r2SCAN gives CaCuIn4 (#63) an interband contribution to ε_2 at 0.5 eV of 109, an interband contribution to ε_2 at 0.75 eV of 69, an interband contribution to ε_2 at 1 eV of 53, an interband contribution to ε_2 at 1.25 eV of 47, an interband contribution to ε_2 at 1.5 eV of 46 and an interband contribution to ε_2 at 2 eV of 24.
r2SCAN predicts that MgIrZnSi (P-6m2) has an interband contribution to ε_2 at 3 eV of 11 and an interband contribution to ε_2 at 5 eV of 9.8.
r2SCAN gives ZnGa (P4/mmm) an interband contribution to ε_2 at 0.5 eV of 21, an interband contribution to ε_2 at 0.75 eV of 36, an interband contribution to ε_2 at 1 eV of 22, an interband contribution to ε_2 at 1.25 eV of 25, an interband contribution to ε_2 at 1.5 eV of 41 and an interband contribution to ε_2 at 2 eV of 24.
r2SCAN predicts that Mg2Ag7Sn2Sb (#65) has an interband contribution to ε_2 at 3 eV of 11 and an interband contribution to ε_2 at 5 eV of 4.3.
r2SCAN predicts that AuSn2P (#166) has an interband contribution to ε_2 at 0.5 eV of 65, an interband contribution to ε_2 at 0.75 eV of 74, an interband contribution to ε_2 at 1 eV of 68, an interband contribution to ε_2 at 1.25 eV of 54, an interband contribution to ε_2 at 1.5 eV of 37 and an interband contribution to ε_2 at 2 eV of 25.
r2SCAN gives Ca2LaZn3 (Cmmm) an interband contribution to ε_2 at 3 eV of 6.2 and an interband contribution to ε_2 at 5 eV of 4.0.
r2SCAN gives Mo2Ga2C (P63/mmc) an interband contribution to ε_2 at 3 eV of 20 and an interband contribution to ε_2 at 5 eV of 14.
r2SCAN predicts that ScHfRhGa (#99) has an interband contribution to ε_2 at 3 eV of 13 and an interband contribution to ε_2 at 5 eV of 12.
r2SCAN gives Sc2IrAl3 (#166) an interband contribution to ε_2 at 0.5 eV of 66, an interband contribution to ε_2 at 0.75 eV of 46, an interband contribution to ε_2 at 1 eV of 36, an interband contribution to ε_2 at 1.25 eV of 30, an interband contribution to ε_2 at 1.5 eV of 22 and an interband contribution to ε_2 at 2 eV of 18.
r2SCAN gives LaCu2InSi (P4/nmm) an interband contribution to ε_2 at 3 eV of 13 and an interband contribution to ε_2 at 5 eV of 7.7.
r2SCAN gives LaAgAl (C2/m) an interband contribution to ε_2 at 3 eV of 7.8 and an interband contribution to ε_2 at 5 eV of 6.7.
r2SCAN gives YMo2SiC (#63) an interband contribution to ε_2 at 3 eV of 16 and an interband contribution to ε_2 at 5 eV of 8.9.